First-principles data

Task: estimate the DFT (r2SCAN) result for the Ta-W-Ru compound Ta3W2Ru (P4/mmm).
Answer: atomic volume 16.5 Å³/atom

Task: estimate the SevenNet-0 (machine-learned potential) result for LiZnBiF6 (lithium zinc bismuth fluoride) (P3).
Answer: atomic volume 12.2 Å³/atom

Q: What does PET-OMat-S (machine-learned potential) give for ZrV5Ga2N2 (Amm2)?
A: The atomic volume is 12.8 Å³/atom.

Task: estimate the hybrid DFT (HSE06) result for MgZnY4Sc2N2 (I4/mmm).
Answer: atomic volume 20.8 Å³/atom

Q: What does r2SCAN+D3(BJ)-ATM give for Rb2AuCuSe2 (rubidium gold copper selenide) (C2/m)?
A: The atomic volume is 33.3 Å³/atom.

Task: estimate the TM result for the Rh-Pd compound RhPd (P-6m2).
Answer: atomic volume 14.3 Å³/atom

Q: What does PET-OMat-S (machine-learned potential) give for the Ca-Cu-Au-Ga compound Ca2CuAuGa (Cm)?
A: The atomic volume is 22.3 Å³/atom.

Q: What does MACE-MPA-0 (machine-learned potential) give for Ag3As2O8Sc (C2/m) (+3% strain applied along the [010] axis)?
A: The atomic volume is 14.3 Å³/atom.

Task: estimate the PET-OMat-S (machine-learned potential) result for LiZn2ScSe4 (I-42m).
Answer: atomic volume 25.0 Å³/atom

Task: estimate the PET-OMat-S+D3(BJ) (machine-learned potential) result for HfS6Se4Sn4 (P3m1).
Answer: atomic volume 23.5 Å³/atom

Task: estimate the rigid-ion Morse (force field) result for Mg3ZnO4 (magnesium zinc oxide) (Pmmm) (-1% strain applied along the [010] axis).
Answer: atomic volume 9.4 Å³/atom

Q: What does SCAN0 give for CdZn3O4 (cadmium zinc oxide) (P-4m2)?
A: The atomic volume is 12.7 Å³/atom.